| compound | system | functional | remark | ΔBE (Si 2p, same atom, with defect minus without) [eV] | initial-state Si 2p binding energy shift relative to the same atom in the defect-free structure [eV] | final-state term of ΔE$_{B}$(Si 2p) relative to the same atom in the defect-free model [eV] |
|---|---|---|---|---|---|---|
| SiO2 on 4H-SiC(11-20) | Si atom (bonded to 2 O at 1.64 to 1.66 Å, 1 C at 1.97 Å and 1 Si at 2.52 Å; 1.3 Å from the defect's centre; 0.8 Å into the amorphous SiO2 from the interface) at an O vacancy with added H (charge -1; 0.8 Å into the amorphous SiO2 from the interface) in a stack | PBEsol ΔSCF on HSE06 geometries | atoms' shifts narrowly missed their lab check; one small model of the interface; its carriers may lie in a trap of the stack's own; the passivant doesn't stay bonded at the defect; the frozen core made Si's shifts 12% too large in test molecules | -1.18 | -0.73 | -0.45 |